Simulation summary

Compound & System & Theory & Remark & ⁶⁷Zn C_Q [MHz] & Electric field gradient asymmetry parameter \\
\hline
amorphous InGaZnO$_4$ generated with a cooling rate of 3 K/ps & Zn atom (bonded to 4 O; 3.98 Å from the defect) at interstitial H (charge -1; as H on metal; nearest metals In at 1.8 Å, Zn at 1.9 Å, Zn at 2.1 Å, Zn at 2.3 Å and In at 3.2 Å) & r²SCAN & such values missed their lab check; a learned potential made the glass; usually not the lowest form at this charge; includes a lasting rearrangement of the glass & 13.8 & 0.84 \\